Computed values

V4CN (P-3m1), fixed Ta4CN cell
functional: PBEsol+DMFT
maximum PM-phase persistent d-shell moment: 0.335 Bohr magnetons
largest equal-time local magnetic moment of any d shell: 1.956 Bohr magnetons
mass enhancement m*/m: 1.458